- trigonal AuBiS2 (space group P3121, #152), (0001) surface: the study of adsorption in HSE06 (starting from r²SCAN+rVV10's structures) HSE06-calculated oxygen adsorption energy ΔE_O 1.83 eV, HSE06-calculated sulfur adsorption energy ΔE_S 0.63 eV, E_ads(O) − E_ads(S) (HSE06) 1.20 eV
- orthorhombic SnIn2ZnN4 (space group Pmn21, #31), (110) surface: the study of adsorption in HSE06 (starting from r²SCAN+rVV10's structures) HSE06-calculated oxygen adsorption energy ΔE_O 2.40 eV
- Ag2CdSnSe4 (space group I-4), (100) surface: the study of adsorption in HSE06 (starting from r²SCAN+rVV10's structures) HSE06-calculated oxygen adsorption energy ΔE_O 1.58 eV, HSE06-calculated sulfur adsorption energy ΔE_S -0.22 eV, E_ads(O) − E_ads(S) (HSE06) 1.79 eV
- Sc5Ti3N8 (space group R-3m), (01-12) surface: the study of adsorption in HSE06 (starting from r²SCAN's structures) (remark: on one of two sides that nearly tie) HSE06-calculated oxygen adsorption energy ΔE_O 0.19 eV
- monoclinic AlBa3N3 (space group P21/c, #14), (100) surface: the study of adsorption in HSE06 (starting from r²SCAN+rVV10's structures) HSE06-calculated oxygen adsorption energy ΔE_O 0.39 eV, HSE06-calculated sulfur adsorption energy ΔE_S -2.14 eV, E_ads(O) − E_ads(S) (HSE06) 2.54 eV
- CuFe2O4 (space group P4122), (001) surface: the study of adsorption in HSE06 (starting from r²SCAN's structures) HSE06-calculated oxygen adsorption energy ΔE_O 2.83 eV, energy of adsorption of OH from the Heyd–Scuseria–Ernzerhof (HSE06) functional 0.82 eV, HSE06 adsorption energy difference E_ads(O) − E_ads(OH) 2.01 eV
- tetragonal SnBeAg2Se4 (space group I-4, #82), (110) surface: the study of adsorption in HSE06 (starting from r²SCAN+rVV10's structures) HSE06-calculated oxygen adsorption energy ΔE_O 1.27 eV, HSE06-calculated sulfur adsorption energy ΔE_S -0.08 eV, E_ads(O) − E_ads(S) (HSE06) 1.35 eV
- rhombohedral Al4Zn (space group R-3m, #166), (0001) surface: the study of adsorption in HSE06 (starting from r²SCAN's structures) HSE06-calculated oxygen adsorption energy ΔE_O -1.74 eV
- V16Cd8C11 (space group R-3m), (0001) surface: the study of adsorption in HSE06 (starting from r²SCAN's structures) HSE06-calculated oxygen adsorption energy ΔE_O 1.90 eV
- rhombohedral Au3Ti3C2 (space group R-3m, #166), (0001) surface: the study of adsorption in HSE06 (starting from r²SCAN's structures) (remark: on one of two sides that nearly tie) HSE06-calculated oxygen adsorption energy ΔE_O 3.05 eV
- monoclinic Ga6La (space group C2/m, #12), (201) surface: the study of adsorption in HSE06 (starting from r²SCAN's structures) HSE06-calculated oxygen adsorption energy ΔE_O -0.58 eV
- monoclinic Au5AgCu6 (space group C2/m, #12), (001) surface: the study of adsorption in HSE06 (starting from r²SCAN's structures) HSE06-calculated oxygen adsorption energy ΔE_O 2.10 eV, energy of adsorption of OH from the Heyd–Scuseria–Ernzerhof (HSE06) functional 0.79 eV, HSE06 adsorption energy difference E_ads(O) − E_ads(OH) 1.30 eV
- orthorhombic Al2InAs3 (space group Cmc21, #36), (110) surface: the study of adsorption in HSE06 (starting from r²SCAN+rVV10's structures) HSE06-calculated oxygen adsorption energy ΔE_O 0.37 eV, HSE06-calculated sulfur adsorption energy ΔE_S 0.03 eV, E_ads(O) − E_ads(S) (HSE06) 0.35 eV